Crystal, Symmetry, Case, Functional, Remark, Result, experiment
Zn3Cd2S2Se3, R3m, (11-20)-plane biaxial strain: +2%, DFT-PBEsol, without LO-TO splitting, highest optical phonon frequency at Γ 310 cm⁻¹, -
PbMn3, P6_3/mmc, -, DFT (LDA), -, electronic density of states near the Fermi level (within about 0.2 eV) 1.211 states/eV per atom; near-E_F spin polarization 15.38 %; largest atomic spin magnetic moment 1.795 μB, -
MoW2Si, P4_2/mmc, -, LDA (VWN), -, calculated band gap 0.0 eV, -
SnRhMnTi, F-43m, keeping the TiMnRhGe lattice, optB88-vdW, without LO-TO splitting, highest optical phonon frequency at Γ 283 cm⁻¹, -
HgCd2MgTe4, Pm, -, DFT-r2SCAN, -, average volume per atom 35 Å³/atom, -
Ta2Ge, I4/mmm, keeping the Ta2Sn lattice, HSEsol, -, calculated band gap 0.0 eV, "unstrained Ta2Ge (phase not stated): band gap = 0 eV (a metal, no gap)"
CaBaOTe, P6_3mc, -, DFT (LDA), without LO-TO splitting, highest optical phonon frequency at Γ 553 cm⁻¹, -
AlGa2In2Sb5, R3m, -, DFT (LDA), -, E_f -0.1 eV atom⁻¹, -
Zn5S4Te, I-4m2, -, TM, doubtful: the cell isn't fully relaxed, calculated band gap 1.2 eV, -
TiZr3, Pm-3m, -, DFT-PBEsol, -, electronic density of states near the Fermi level (within about 0.2 eV) 1.533 states/eV per atom; mean magnitude of the group velocity on the Fermi surface 4.009 10⁵ m/s; direction-averaged Drude plasma frequency 6.105 eV; direction-averaged ρλ 5.966 10⁻¹⁶ Ω m²; ω_p (basal plane) 6.136 eV; ω_p ∥ c 6.118 eV, -
GaCd2NaSe2S2, Fmm2, -, PET-MAD-S 1.6 (machine-learned potential), -, E_f -0.9 eV atom⁻¹, -
ScYCSe, P-3m1, -, DFT-r2SCAN, -, average volume per atom 18 Å³/atom, -